DD-PBE0 on HSE06 geometries gives a N substitutional on O complexed with the La vacancy in A-type La2O3 (charge +1, spin 1/2, on the O site with 4 La at a mean 2.39 Å, about C1 symmetry, nucleus: La with 6 O at 2.34 to 2.56 Å and 1 N at 3.26 Å, 3.26 Å from the atom with the most spin) (remark: the isotropic part lacks core polarization) a ¹³⁹La isotropic hyperfine coupling constant of -3.24 MHz and an anisotropic ¹³⁹La hyperfine coupling constant b (A∥ = a + 2b) of 0.91 MHz.